Calculated properties

HSE06 on r²SCAN geometries predicts that a Zn atom (neighbours O at 1.93, 1.95 and 2.03 Å; H at 1.65 Å; nearest metal Zn at 2.54 Å; 1.65 Å from the defect) at an O vacancy holding two H (charge 0; as two H on metals; the missing O was bonded to 1 In, 1 Ga and 1 Zn; nearest metals Zn at 2.1 Å, In at 2.1 Å, Zn at 2.7 Å, Ga at 3.0 Å and Ga at 3.1 Å) in melt-quenched amorphous InGaZnO4 (quench rate 3 K/ps) (remark: such values missed their lab check; a learned potential made the glass) has a zinc-67 quadrupolar coupling C_Q of -14.6 MHz and an EFG tensor asymmetry of 0.72.